LaTiF6 (Immm) by r2SCAN+U => fully spin-polarised energy range at the top of the valence band 4.66 eV, onset of opposite-spin states above the bottom of the conduction band 0.61 eV